Simulation summary

Task: estimate the ωB97X-D3(BJ) result for gaseous LaCl2(NHtBu) (name: (tert-butylamido)dichlorolanthanum).
Answer: min. La-Cl distance (centre to ligand) 2.620 Å, longest centre–ligand distance r_max(La–Cl) 2.640 Å, La–N interatomic distance 2.259 Å, chlorine–lanthanum–chlorine angle 122 °, smallest angle subtended at lanthanum by its chlorine and nitrogen neighbours 111 ° and largest ∠Cl–La–N 123 °